Ca2LaCP (space group P4mm, tetragonal), +0.75% biaxial strain in the (001) plane by r2SCAN → atomic volume 25.8 Å³ per atom
ScSb3SeTe5 (space group Cm, monoclinic) by LDA → atomic volume 29.2 Å³ per atom